Simulation summary

Crystal	System	Theory	Remark	d(Al–F) of the new bond in the product [Å]	d(O–H) of the new bond in the product [Å]
amorphous Al₂O₃ with a surface F coverage of 7.2 nm⁻²	etch step *AlF + *O + HF(g) + H2O(g) → *AlF-F + *O-H + H2O(g) (HF splitting its H-F bond over AlF and O, with H2O as the proton's relay), site with one Al atom bonded in the initial state to F at 1.78 Å and to O at 1.80, 1.88, 1.88 and 1.88 Å, surface supercell of 1.11 nm²	r²SCAN+rVV10	a surface atom is also pulled from its site; one patch of a glass that a learned potential made; one site of one small amorphous model; the surface is metastable, as it has a lower form	1.64	0.97